DFT results

Task: estimate the LDA result for GaSbO4 (P21/c).
Answer: calculated band gap 1.2 eV

Q: What does r²SCAN give for SrAcAlO4 (I4mm)?
A: The mean electron effective mass is 0.54 m_e.

Task: estimate the r²SCAN result for FeNi2Te4 (C2/m).
Answer: mean distance from the Te site to its first shell of neighbours 2.610 Å

Q: What does PBEsol give for Al3PAs2 (P63mc)?
A: The volume is 22 Å³/atom.

Task: estimate the r²SCAN result for GaAl4N2P3 (I-4m2) (remark: without LO-TO splitting).
Answer: highest zone-center phonon frequency 618 cm-1

Q: What does EV93 give for SrZnSeO5 (C2/c)?
A: The mean electron effective mass is 0.38 m_e.

Task: estimate the evGW@r2SCAN result for Cs4Sn3PbSb4 (P3m1).
Answer: calculated band gap 0.3 eV

Q: What does MACE-MPA-0 (machine-learned potential) give for Ca4MgZnP2As2 (Cm)?
A: The bulk modulus is 50 GPa.

Q: What does MACE-MPA-0 (machine-learned potential) give for Ir2CuZn (P4mm) (-0.75% uniaxial strain parallel to [100])?
A: The energy relative to the unstrained cell is 0.726 meV/atom and the uniaxial stress, positive in tension is -2.285 GPa.

Task: estimate the PET-MAD-S 1.6 (machine-learned potential) result for Si2CN4 (Aea2) (uniaxial [100] strain of +2.4%, laterally clamped).
Answer: lowest optical phonon at the zone centre (negative if imaginary) 117.3 cm⁻¹

Q: What does PBEsol give for BaLa (P-3m1)?
A: The resistivity times mean free path, ρλ (in the basal plane) is 16.27 10⁻¹⁶ Ω m², the resistivity times mean free path, ρλ (along c) is 13.56 10⁻¹⁶ Ω m², the Poisson's ratio (Hill average) is 0.286, the longitudinal speed of sound in a polycrystal is 2.205 km/s, the transverse speed of sound in a polycrystal is 1.206 km/s and the elastic Debye temperature is 113.7 K.

Q: What does MACE-MPA-0 (machine-learned potential) give for Sr3Ga3Ge2SbO14 (P321)?
A: The lowest optical phonon at the zone centre (negative if imaginary) is 46.96 cm⁻¹.

Q: What does HSE06 give for chalcopyrite-type ZnGeP2 (-1% biaxial strain parallel to (110))?
A: The calculated band gap is 1.9 eV.
Experimentally, unstrained ZnGeP2 (chalcopyrite, I-42d) has a band gap of 2.2 eV (0 K, direct).

Q: What does r2SCAN+D3(BJ)-ATM give for Cs2SbOF5 (I4mm)?
A: The calculated smallest direct gap is 3.995 eV.

Q: What does PBEsol give for Ti6AgGe (P-6m2)?
A: The lowest optical phonon at the zone centre (negative if imaginary) is 114.3 cm⁻¹.

Q: What does r2SCAN+SOC give for YTaAs (I4/mmm)?
A: The formation energy is -0.9 eV/atom.

Q: What does r²SCAN give for Ta2Mo (Cmcm) (remark: without LO-TO splitting)?
A: The highest zone-center phonon frequency is 225 cm-1.

Q: What does r²SCAN give for Mg4LaY (F-43m)?
A: The lattice constant a is 8.670 Å, the density is 3.313 g/cm³ and the mean distance to the nearest neighbour is 3.236 Å.

Task: estimate the AM05 result for Mg2Cd2Se2TeS (P1).
Answer: calculated band gap 1.5 eV

Q: What does AM05 give for Ti4ZnInN2 (P-6m2) (remark: doubtful: it includes the strain energy of another functional's geometry)?
A: The formation energy is -1.2 eV/atom.

Task: estimate the r²SCAN result for YScCu6 (P4/mmm).
Answer: formation energy -0.1 eV/atom

Q: What does HSE06 give for Ag3Pd (I4/mmm)?
A: The density of states within about 0.2 eV of the Fermi level is 0.226 states/eV per atom and the mean Fermi velocity is 13.04 10⁵ m/s.

Task: estimate the r²SCAN result for TiSi2O6 (P-31m).
Answer: lattice constant a 4.579 Å, lattice constant c 4.266 Å, density 4.287 g/cm³ and mean distance to the nearest neighbour 1.797 Å

Q: What does PBEsol give for Ga2AlAsSeS2 (Cm) (remark: doubtful: the gap is so narrow that the bands may be inverted)?
A: The mean electron effective mass is 0.14 m_e.